Simulation summary

Crystal	Case	Functional	Remark	ΔBE_initial(Cl 2p3/2) vs. Cl bonded to W in WOCl4(g) [eV]
hydroxylated (0001) surface of α-Al2O3 with a bridging OH density of 15.3 nm⁻²	Cl atom (bonded to W; accepting 2 H bonds from O; one of 3 alike) of intact adsorbed WOCl4, at a coverage of 0.73/nm²	r2SCAN ΔSCF on r2SCAN+rVV10 geometries	not checked against measurements; a bond of the surface opens	-1.71